Calculated properties

Task: estimate the DFT (r2SCAN) result for SrSn₃O₇ [P1̄].
Answer: calculated density 6.71 g/cm³, ΔE vs. competing phases 131 meV per atom and cohesive energy (E_coh) 4.88 eV/atom

Q: What does DFT (r2SCAN) give for Y₃N₅ [P4/mmm]?
A: The calculated density is 4.27 g/cm³, the ΔE vs. competing phases is 156 meV per atom, the cohesive energy (E_coh) is 5.86 eV/atom and the density of states at the Fermi level is 0.03 per eV per atom.

Q: What does DFT (r2SCAN) give for CsSiTe2 [I-42m]?
A: The calculated density is 3.20 g/cm³ and the ΔE vs. competing phases is 38 meV per atom.

Task: estimate the DFT (r2SCAN) result for TiNb2B6 [R-3m].
Answer: calculated density 5.85 g/cm³, ΔE vs. competing phases 58 meV per atom, cohesive energy (E_coh) 6.91 eV/atom and density of states at the Fermi level 0.12 per eV per atom

Q: What does DFT (r2SCAN) give for NaCa₃La₃Cd₆As₆Se₅ [P3m1]?
A: The calculated density is 5.32 g/cm³, the ΔE vs. competing phases is 49 meV per atom and the cohesive energy (E_coh) is 3.58 eV/atom.

Q: What does DFT (r2SCAN) give for Se₆S [C2]?
A: The calculated density is 4.14 g/cm³, the ΔE vs. competing phases is 9 meV per atom and the cohesive energy (E_coh) is 2.58 eV/atom.

Q: What does DFT (r2SCAN) give for CaSiN2 [Pbca]?
A: The calculated density is 3.33 g/cm³, the ΔE vs. competing phases is 17 meV per atom and the cohesive energy (E_coh) is 5.51 eV/atom.

Task: estimate the r²SCAN+U result for NaCuO2 [C2/m].
Answer: calculated density 4.34 g/cm³ and ΔE vs. competing phases -62 meV per atom